DFT results

[r2SCAN] LaCo3Si2 (Imma): (ρλ)_max (worst transport axis) = 43.5 ×10⁻¹⁶ Ω m²
[r2SCAN] Au2PtSr3 (Cmmm, no. 65): (ρλ)_max (worst transport axis) = 15.4 ×10⁻¹⁶ Ω m²
[r2SCAN] YRh2Al9 (I41/amd): (ρλ)_max (worst transport axis) = 43.0 ×10⁻¹⁶ Ω m²
[r2SCAN] Nb2ZrB4 (Immm, no. 71): (ρλ)_max (worst transport axis) = 27.4 ×10⁻¹⁶ Ω m²
[r2SCAN] Cu2La3Ca (Pmc21, no. 26): (ρλ)_max (worst transport axis) = 31.1 ×10⁻¹⁶ Ω m²
[r2SCAN] Al5Cu2Hf (I4/mmm, no. 139): (ρλ)_max (worst transport axis) = 23.8 ×10⁻¹⁶ Ω m²
[r2SCAN] PdCoZr6 (I4/mmm, no. 139): (ρλ)_max (worst transport axis) = 17.5 ×10⁻¹⁶ Ω m², current spin polarisation P = 11 %
[r2SCAN] CaPdPt2Si2 (P-3m1): (ρλ)_max (worst transport axis) = 33.9 ×10⁻¹⁶ Ω m²
[r2SCAN+rVV10] UMnSe4 (P2/m, no. 10): (ρλ)_max (worst transport axis) = 183 ×10⁻¹⁶ Ω m², current spin polarisation P = 100 %
[r2SCAN] TiRh5Zn2 (I4/mmm): (ρλ)_max (worst transport axis) = 16.0 ×10⁻¹⁶ Ω m²
[r2SCAN] Au6PdHf2 (C2/m, no. 12): (ρλ)_max (worst transport axis) = 32.8 ×10⁻¹⁶ Ω m²
[r2SCAN] Fe4Mn (I4/m, no. 87): (ρλ)_max (worst transport axis) = 11.8 ×10⁻¹⁶ Ω m², current spin polarisation P = 56 %